We ran r²SCAN with semicore states on an In atom (bonded to 5 O at 2.02 to 2.63 Å) in amorphous InGaZnO4 (defect-free, quenched sample 7) (remark: such values missed their lab check, which had only other elements; a learned potential made the glass; the sign means little, as η is near 1) and found that its quadrupole coupling C_Q of ¹¹⁵In is 49 MHz.